Calculated properties

## ScNbCoSi₂ (C2/m)
GGA-PBEsol results
E_form: -0.8 eV atom⁻¹

## rhenium(VI) fluoride (R3̄)
r²SCAN results
maximum atom-resolved spin moment: 0.530 μB